{"formula": "cluster of 2 Al atoms on a single layer of 1T-PtSe2", "case": "putative global minimum, unreacted with the surface", "xc": "rev-vdW-DF2", "remark": "the same calculation in r2SCAN+rVV10 missed its lab check; rests on an intact structure that is metastable against reacting with the surface", "energy per atom to break the cluster up completely into isolated adatoms on the surface [eV]": 0.03, "energy cost of splitting off one atom as an isolated adatom [eV]": 0.07, "energy per atom above the bulk-metal reference [eV]": 1.28, "average energy per atom needed to remove all atoms of the cluster from the surface to vacuum as free atoms [eV]": 2.07}
{"formula": "reaction Ru(cymene)(chd)* → Ru(cyclo[C(C(CH3)2)CHCHC(CH3)CHCH])(chd)* + H* on Ru(0001) precovered with 3.8 NH per nm²", "case": "1.59 nm² cell, chd: 1,3-cyclohexadiene, cymene: p-cymene", "xc": "optB88-vdW//rev-vdW-DF2", "remark": "the same calculation in rev-vdW-DF2 missed its lab check on clean surfaces' barriers; the barrier may be too high, as the path starts above the reactants' lowest state; it binds differently on the clean surface", "ΔE_TS relative to the clean surface (gas-phase reference for both) [eV]": 0.98}
{"formula": "β-N4Si3", "case": "N monovacancy, N site with 3 Si ligands, mean bond length 1.74 Å, net spin moment 1 μB when the charge is -2 and 0 μB when it is -3", "xc": "DFT (r2SCAN)", "remark": "a lower electronic state was found; such barriers missed their lab check, and real ones can be far lower", "classical electron-capture energy barrier from the crossing of the configuration-coordinate curves, initial charge -2 [eV]": 0.15, "Marcus activation energy for electron capture by the defect in charge state -2 [eV]": 0.15}
{"formula": "NiAl(110) (clean surface)", "case": "Cl atom (bonded to Al and 2 Ni of the surface) of reacted SOCl2 (split into OS (on Al and Ni) and 2 × Cl (on Al and Ni)), surface coverage 1.08 nm⁻²", "xc": "RPBE ΔSCF on r²SCAN+rVV10 geometries", "remark": "its lab check passed, but had no case like this; other products may be lower", "Cl 2p3/2 BE (vs. E_F, one-point calibration to experiment) [eV]": 198.89}
{"formula": "α-cristobalite SiO2(101) with 4.9 single silanols per nm²", "case": "Mo atom (in Cl3H3MoN2; bonded to N and 3 Cl, and to O of the surface) of the adsorbed product of the step O-MoCl4* + N2H4 → O-MoCl3(NHNH2)* + HCl (earlier: MoCl5 binds at O-H and loses Cl as HCl), coverage 0.61 per nm²", "xc": "HSE06 ΔSCF on r²SCAN+rVV10 geometries", "remark": "not checked against measurements; the product may have lower forms; about the mean of a spin-split line; functionals disagree widely; less sure for a transition metal in a compound", "core-level Mo 3d5/2 binding-energy shift (relative to Mo bonded to 6 C in gaseous hexacarbonylmolybdenum) [eV]": 2.75}
{"formula": "a-InGaZnO4 obtained at a quenching rate of 3 K ps⁻¹", "case": "O atom (neighbours In at 2.02 Å (which has 5 O), In at 2.05 Å (5 O), In at 2.17 Å (5 O); 2.24 Å from the defect) at an O vacancy (charge +2; the missing O was bonded to 3 In; nearest metals In at 2.3 Å, In at 2.6 Å, In at 2.7 Å, Ga at 2.8 Å and Ga at 3.1 Å)", "xc": "HSE06 on r²SCAN geometries", "remark": "such values missed their lab check; a learned potential made the glass", "¹⁷O C_Q [MHz]": 6.05, "asymmetry parameter of the nuclear quadrupole interaction": 0.38}
{"formula": "adsorbed Si2H6 + adsorbed Br → adsorbed SiH3SiH2 + adsorbed HBr on Si-terminated tetragonal MoSi2(112)", "xc": "harmonic transition-state theory on r²SCAN+rVV10//rev-vdW-DF2", "remark": "the same calculation in rev-vdW-DF2 missed its lab check on barriers; a lower path, on which other bonds change too, may exist", "200 °C forward rate constant per site at unit coverages, log10(k/s⁻¹)": -0.9, "300 °C forward rate constant per site at unit coverages, log10(k/s⁻¹)": 1.4, "400 °C forward rate constant per site at unit coverages, log10(k/s⁻¹)": 3.0, "log10 of the reverse rate constant in s⁻¹ at 300 °C, per site at unit coverages": 6.9}
{"formula": "free pair of neutral argon and hafnium atoms", "case": "lowest electronic state found, positive when Hf carries the partial positive charge", "xc": "scalar-relativistic r²SCAN", "dipole moment μ at an interatomic distance of 2.2 Å [D]": -2.83, "dipole moment μ at an interatomic distance of 2.4 Å [D]": -2.79, "dipole moment μ at an interatomic distance of 2.6 Å [D]": -2.10, "dipole moment μ at an interatomic distance of 2.8 Å [D]": -1.69, "dipole moment μ at an interatomic distance of 3 Å [D]": -1.29, "dipole moment μ at an interatomic distance of 3.25 Å [D]": -0.87}
{"formula": "elementary step CHC(O)CHC(C)O* + * → CC(O)CHC(C)O* + H* on Mo(111)", "xc": "harmonic transition-state theory on r²SCAN+rVV10//rev-vdW-DF2", "remark": "the same calculation in rev-vdW-DF2 missed its lab check on barriers", "log10(k_f/s⁻¹) at 200 °C": 4.8, "log10(k_f/s⁻¹) at 300 °C": 6.3, "log10(k_f/s⁻¹) at 400 °C": 7.4, "log10 of the reverse rate constant in s⁻¹ at 300 °C, per site at unit coverages": 5.6}
{"formula": "(010) facet of YF3", "case": "reaction Y(Me2amd)2* + F* → Y vacancy + YF(Me2amd)2(g) (Me2amd = N,N'-dimethylacetamidinate) at a top Y atom (originally bonded to 8 F), 1.66 nm² supercell", "xc": "r²SCAN+rVV10", "remark": "not checked against measurements; a state may be metastable", "E_des of the etch product [eV]": 5.51}
{"formula": "SiH3F* → SiH3* + F* on the Si-terminated Mo3Si(110) surface", "xc": "rev-vdW-DF2", "d(F–Si) at the transition state for the bond being cleaved [Å]": 2.10, "transition-state imaginary-mode wavenumber with immobile slab atoms, sign dropped [cm^-1]": 168, "net atomic Bader charges summed over the adsorbate in the transition state [e]": -0.86, "E_ZPE(TS) − E_ZPE(IS) [eV]": -0.04}
{"formula": "bilayer of α-In2Se3 (fourfold side down) sliding from AbBcA BaAcB to AbBcA CbBaC stacking", "case": "stacking notation starts at the bottom, capitals mark anions", "xc": "rev-vdW-DF2", "remark": "not checked against measurements; a layer's own planes slip at some shifts, so it may keep its form only by symmetry", "lattice const. (fixed to the 1L value) [Å]": 4.057}
{"formula": "gas-phase reaction AlH2(MeCp) → AlH(MeCp) + H", "xc": "a collision-limit estimate on CCSD(T)//PBE0-D3(BJ) with Lindemann falloff", "remark": "not checked against measurements", "upper-limit log10 k (k in s⁻¹) at 300 °C with 100 Pa of N2 as bath gas": -13.9}
{"formula": "free pair of neutral cadmium and iodine atoms", "case": "ΔE = E_pair − ΣE_atom, lowest electronic state identified", "xc": "scalar-relativistic ωB97M-V", "remark": "not checked against measurements", "V(r = 0.8 Å) [eV]": 724.0, "V(r = 0.9 Å) [eV]": 463.6, "V(r = 1 Å) [eV]": 294.4, "V(r = 1.1 Å) [eV]": 187.5, "V(r = 1.2 Å) [eV]": 120.7, "V(r = 1.3 Å) [eV]": 78.74}
{"formula": "gas-phase dissociative ionization e⁻ + IrCp(CO) → Ir(CO) + Cp⁺ + 2 e⁻", "xc": "B2GP-PLYP-D3(BJ)//ωB97X-D3(BJ)", "remark": "not checked against measurements; a ground state's spin is unsure", "thermodynamic energy threshold E_thr at 0 K [eV]": 11.43}
{"formula": "an isolated pair of neutral Ge and Sb atoms", "case": "lowest electronic state found, the interaction energy over the bare nuclei's repulsion", "xc": "scalar-relativistic r²SCAN", "remark": "not checked against measurements", "screening function of the repulsive pair potential at 1.3 Å": 0.00255, "screening function of the repulsive pair potential at 1.4 Å": 0.00176, "screening function of the repulsive pair potential at 1.5 Å": 0.00118, "screening function of the repulsive pair potential at 1.6 Å": 0.000747, "screening function of the repulsive pair potential at 1.8 Å": 0.000194, "screening function of the repulsive pair potential at 2 Å": -9.29e-05}